At the r²SCAN level, AgMgScBr6 (space group P312, No. 149) shows a density-of-states mass of the electrons of 11.97 mₑ, an electron mass in the lightest direction of 3.12 mₑ, an electrons' distance to the next band at their edge of 0.15 eV, a density-of-states mass of the holes in r2SCAN of 6.57 mₑ, a hole mass in the lightest direction of 1.45 mₑ and a hole mass in the heaviest direction of 1.78 mₑ. At the HSE06 level, LiBiS2 (space group C2/m) shows a computed band gap of 1.36 eV.